At the PET-OMAD-S (machine-learned potential) level, neutral antisite Sb on the Al sublattice (SbAl) (site 2 of 3) in GaAl5Sb6 (R3) (48-atom supercell, referenced to the pure elements) shows a formation enthalpy of 1.05 eV. At the SevenNet-l3i5 (machine-learned potential) level, a neutral native Mn interstitial (Mn_{i}) in Mg14MnBi (P-6m2) (32-atom supercell, referenced to the pure elements) shows a formation enthalpy of 1.74 eV. At the PET-OMat-S (machine-learned potential) level, a neutral native Ca interstitial (Ca_{i}) in CaNiGa4 (Pmma) (24-atom supercell, referenced to the pure elements) shows a formation enthalpy of 2.95 eV. At the PET-OMat-S (machine-learned potential) level, neutral antisite S on the Pb sublattice (SPb) (site 3 of 3) in Pb3Zn2S5 (Cm) (30-atom supercell, referenced to the pure elements) shows a formation enthalpy of 2.08 eV.